Simulation summary

* 4H-SiC (P63mc), As on Si's site next to interstitial H, 4H polytype, charge +1, spin 1/2, on the quasi-cubic site of Si, about Cs symmetry, nucleus: Si with 4 C at 1.87 to 1.89 Å, 3.04 Å from the atom with the most spin, mean of 2 alike: DFT-HSE06 (remark: this charge is never the stable one; the isotropic part lacks core polarization) ²⁹Si principal hyperfine coupling constant (smallest in magnitude) -20.0 MHz, middle principal silicon-29 HFC value by magnitude -20.6 MHz, ²⁹Si HF tensor principal value Aii (largest in magnitude) -27.1 MHz